{"formula": "Ge2TiZrO6", "sg": "P4/mmm", "xc": "r2SCAN", "mass per unit volume [g/cc]": 4.986, "mean nearest-neighbor separation [Å]": 2.123, "cell parameter a [Å]": 5.617, "c lattice constant [Å]": 4.015, "average Ge-site bond length (12 nearest neighbors) [Å]": 2.819}
{"formula": "Mn4H5", "sg": "P-42m", "xc": "PBE", "mass per unit volume [g/cc]": 5.457, "mean nearest-neighbor separation [Å]": 1.773, "cell parameter a [Å]": 4.008, "c lattice constant [Å]": 4.258, "average Mn-site bond length (5 nearest neighbors) [Å]": 1.780}
{"formula": "rocksalt lead selenide", "xc": "PBEsol", "mass per unit volume [g/cc]": 8.398, "mean nearest-neighbor separation [Å]": 3.047, "cell parameter a [Å]": 6.094, "average Pb-site bond length (6 nearest neighbors) [Å]": 3.047, "lab value": "density 8.15 g/cm³ (cubic), a = 6.147 Å (300 K)"}
{"formula": "GaAlN2", "sg": "P3m1", "xc": "r2SCAN", "mass per unit volume [g/cc]": 4.752, "mean nearest-neighbor separation [Å]": 1.906, "cell parameter a [Å]": 3.143, "c lattice constant [Å]": 5.093, "smallest separation between any gallium atom and another atom [Å]": 1.932}